compound; space group; case; functional; result
Al3InN4; Pm-3m, #221; -; DFT (PBEsol); mixing energy relative to AlN and InN in the Fm-3m structure 245.9 meV per atom
ScAlN2; C2/m, #12; C incorporated on the N sublattice (next to 4 Al and 2 Sc), 1/16 substitution; DFT (PBEsol); "length of lattice vector a 10.05 Å; cell length b 3.033 Å; c 5.278 Å; ⟨dNN⟩ (dopant site, 6-fold coordination) 2.148 Å; relative change in volume per atom 0.725 %"